[SevenNet-l3i5 (machine-learned potential)] Mg3Zn2O5 (100) surface in C2/m, #12, 4.3 Å thick layer: surface energy σ = 2.19 J/m²
[DFT (PBE)] CdO (110) surface in Fm-3m, #225, 11.8 Å thick layer: surface energy σ = 1.16 J/m² [measured: CdO (Fm-3m): mean surface energy = 0.5 J/m² (rough surface enthalpy from heat of dissolution of powder, heat of solution calorimetry)]
[DFT (PBE)] Sn2Sb2SeTe4 (010) surface in Cm, #8, 9.1 Å thick layer (remark: doubtful: it includes the strain energy of another functional's geometry): surface energy σ = 0.17 J/m²
[PET-OMat-S (machine-learned potential)] CrB-type CaSi (001) surface in Cmcm, #63, 3.9 Å thick layer: surface energy σ = 0.81 J/m²
[DFT (PBE)] karrooite (MgTi2O5), (001)-oriented surface, 15.2 Å thick layer: surface energy σ = 1.06 J/m²
[DFT-LDA] NiS (110) surface in Fm-3m, #225, 13.2 Å thick layer (remark: doubtful: it includes the strain energy of another functional's geometry): surface energy σ = 1.08 J/m²
[DFT (PBEsol)] MnP-type PdSi (100) surface in Pnma, #62, 5.6 Å thick layer (remark: doubtful: it includes the strain energy of another functional's geometry): surface energy σ = 1.87 J/m²
[MACE-MPA-0 (machine-learned potential)] NiAl (10-10) surface in R-3m, #166, 5.5 Å thick layer: surface energy σ = 1.62 J/m²
[RPBE] Zr2CN (110) surface in P4/mmm, #123, 4.7 Å thick layer (remark: doubtful: it includes the strain energy of another functional's geometry): surface energy σ = 1.35 J/m²
[revPBE+D3(BJ)] Au3CuSn4 in C2/m, (100) surface, 16.1 Å film (remark: doubtful: it includes the strain energy of another functional's geometry): surface energy σ = 1.50 J/m²
[PET-OMAD-S (machine-learned potential)] Na2BrCl (110) surface in P4/mmm, #123, 11.5 Å thick layer: surface energy σ = 0.14 J/m²
[DFT (PBE)] rock-salt TiC (110) surface, 7.6 Å thick layer (remark: doubtful: it includes the strain energy of another functional's geometry): surface energy σ = 3.61 J/m² [measured: TiC (Fm-3m): mean surface energy = 1.19 J/m² (polycrystal)]
[DFT (r2SCAN)] ZrCuSi2 (100) surface in P4/nmm, #129, 3.7 Å thick layer (remark: doubtful: it includes the strain energy of another functional's geometry): surface energy σ = 1.76 J/m²
[PET-OMat-S (machine-learned potential)] ZrWC2 (11-20) surface in P-6m2, #187, 6.2 Å thick layer: surface energy σ = 2.97 J/m²
[DFT (PBE)] chalcopyrite CuGaS2 in I-42d, (110) surface, 3.8 Å film: surface energy σ = 0.33 J/m²
[DFT (PBEsol)] HfPdAl (110) surface in F-43m, #216, 10.9 Å thick layer: surface energy σ = 1.69 J/m²
[PBE+D3] GaAl2Sb2As (100) surface in Imm2, #44, 6.4 Å thick layer (remark: doubtful: it includes the strain energy of another functional's geometry): surface energy σ = 0.76 J/m²
[SevenNet-l3i5 (machine-learned potential)] MgCd2ZnS2O2 (110) surface in Amm2, #38, 8.7 Å thick layer: surface energy σ = 0.63 J/m²
[DFT (PBE)] HfTiGeSi3 (100) surface in C2, #5, 8.6 Å thick layer (remark: doubtful: it includes the strain energy of another functional's geometry): surface energy σ = 1.60 J/m²
[DFT (PBEsol)] Hf2ZrCN2 (010) surface in Imm2, #44, 6.8 Å thick layer: surface energy σ = 1.75 J/m²
[DFT (PBE)] hexagonal Na3Sb (0001) surface in P6_3/mmc, #194, 14.3 Å thick layer: surface energy σ = 0.26 J/m²
[DFT (PBE)] beta-Si3N4 (0001) surface, 4.4 Å thick layer: surface energy σ = 2.83 J/m² [measured: Si3N4 (phase not stated): mean surface energy = 1.8 J/m² (powder, clean, not oxidised)]
[PBEsol+D3] Mg5Se2Te3 in C2/m, (100) surface, 18.3 Å film (remark: doubtful: it includes the strain energy of another functional's geometry): surface energy σ = 0.64 J/m²
[DFT (PBE)] Cd5S3Se2 in R3m, (11-20) surface, 6.3 Å film (remark: doubtful: it includes the strain energy of another functional's geometry): surface energy σ = 0.34 J/m²
[DFT (PBE)] EuCuO2 in R-3m, (11-20) surface, 3.7 Å film: surface energy σ = 0.59 J/m²
[PET-OMat-S+D3(BJ) (machine-learned potential)] Hg3Zn2SeTe4 (010) surface in Cm, #8, 9.0 Å thick layer: surface energy σ = 0.31 J/m²
[DFT (PBE)] Ca2As (100) surface in I4/mmm, #139, 6.9 Å thick layer: surface energy σ = 0.61 J/m²
[DFT-LDA] rutile (TiO2), (001)-oriented surface, 5.8 Å thick layer: surface energy σ = 1.39 J/m² [measured: TiO2 (rutile, P42/mnm): mean surface energy = 2.2 J/m² (anhydrous surface)]
[non-SCC DFTB (tight binding)] α-quartz SiO2 (0001) surface in P3_221, #154, 5.5 Å thick layer: surface energy σ = 1.60 J/m² [measured: SiO2 (quartz, P3121): mean surface energy = 0.78 J/m² (powder)]
[DFT (r2SCAN)] MgZn3O4 (010) surface in Cm, #8, 6.5 Å thick layer: surface energy σ = 1.25 J/m²
[rigid-ion Morse (force field)] LiFeO2 in I41/amd, (001) surface, 6.1 Å film: surface energy σ = 2.21 J/m²
[revPBE] Nb2C (10-10) surface in P-3m1, #164, 5.4 Å thick layer (remark: doubtful: it includes the strain energy of another functional's geometry): surface energy σ = 2.98 J/m²